Q: What does optB88-vdW give for monoclinic Cu<sub>2</sub>In<sub>2</sub>Te<sub>3</sub>S (space group C2, monoclinic) (remark: doubtful: it includes the strain energy of another functional's geometry)?
A: The excess enthalpy over a mechanical mixture of I-42d CuInS<sub>2</sub> and I-42d CuInTe<sub>2</sub> is 16.36 meV atom⁻¹.